{"compound": "Ti2VCN2", "space_group": "P-3m1, No. 164", "system": "+0.8% [0001] uniaxial strain", "method": "GFN1-xTB (tight binding)", "energy relative to the unstrained cell [meV/atom]": 0.603, "uniaxial stress, positive in tension [GPa]": 2.374}
{"compound": "AgInI2", "space_group": "I4/mcm, No. 140", "system": "+2% (110) biaxial strain, out-of-plane dimension fixed", "method": "DFT-r2SCAN", "energy relative to the unstrained cell [meV/atom]": 3.752, "mean in-plane stress, positive in tension [GPa]": 0.861}
{"compound": "CdZnTe2", "space_group": "P3m1, No. 156", "system": "(0001) in-plane biaxial strain of -1.5%", "method": "DFT-PBEsol", "energy relative to the unstrained cell [meV/atom]": 3.964, "mean in-plane stress, positive in tension [GPa]": -1.320}
{"compound": "erniggliite (Tl2As2SnS6)", "system": "(0001) in-plane biaxial strain of +1.2%", "method": "DFT-PBE", "energy relative to the unstrained cell [meV/atom]": 2.073, "mean in-plane stress, positive in tension [GPa]": 1.053, "hole mass (harmonic mean over directions) [m_e]": 1.526}
{"compound": "Nb5MoN6", "space_group": "P-6m2, No. 187", "system": "(0001) in-plane biaxial strain of -2%", "method": "CHGNet 0.3.0 (machine-learned potential)", "energy relative to the unstrained cell [meV/atom]": 7.123, "mean in-plane stress, positive in tension [GPa]": -6.208}
{"compound": "monoclinic Nb6C5", "system": "+1.2% [100] uniaxial strain", "method": "PET-OMat-S (machine-learned potential)", "energy relative to the unstrained cell [meV/atom]": 1.819, "uniaxial stress, positive in tension [GPa]": 3.916}
{"compound": "MgCd2STe2", "space_group": "Imm2, No. 44", "system": "(100) in-plane biaxial strain of +3%", "method": "DFT-PBE", "energy relative to the unstrained cell [meV/atom]": 10.56, "mean in-plane stress, positive in tension [GPa]": 1.864}
{"compound": "Cu2ZnSiS4", "space_group": "Pmn21", "system": "-3.6% biaxial strain in the (001) plane", "method": "DFT-PBEsol", "remark": "doubtful", "energy relative to the unstrained cell [meV/atom]": 25.55}